DFT results

rearranged form of bare monoclinic HfO2(001), then modified (O replaced by 2 F: 0.9 per nm²), recoil ejection of F from the surface, kick along the outward normal to the F atom, which has 2 F-Hf bonds to the surface and is outermost, 1.06 nm² cell at 0 K, one trajectory after a recoil of 8.717 eV; r²SCAN molecular dynamics (remark: the fragment may still share charge with the slab where its flight was stopped); magnetic moment within the F's atomic spheres (at 5.85 fs): 0.00 μB; magnetic moment within the F's atomic spheres (at 12.29 fs): 0.00 μB; magnetic moment within the F's atomic spheres (at 18.37 fs): 0.00 μB; magnetic moment within the F's atomic spheres (at 26.67 fs): 0.00 μB; magnetic moment within the F's atomic spheres (at 36.1 fs): 0.00 μB; magnetic moment within the F's atomic spheres (at 46.57 fs): 0.32 μB